r2SCAN+rVV10 run on Rb2PaCl6 (space group P-3m1) finished: mean Bader effective charge Q_B of Rb = 0.89 e, mean Bader effective charge Q_B of Pa = 2.47 e, mean Bader effective charge Q_B of Cl = -0.71 e
r²SCAN run on Sc₄Rh₂PtAu (space group R3̄m) finished: spectral position of the reflectivity minimum = 480 nm, R_min at the reflectivity dip = 25 %